Computed values

rev-vdW-DF2 predicts that LiNbOsSn [F-43m] has a lowest optical phonon at the zone centre (negative if imaginary) of 165.9 cm⁻¹. SevenNet-0 (machine-learned potential) predicts that LiSn2Br5 [P-1] (at the lattice parameters of LiSn2Cl5) has a lowest optical phonon at the zone centre (negative if imaginary) of -80.15 cm⁻¹.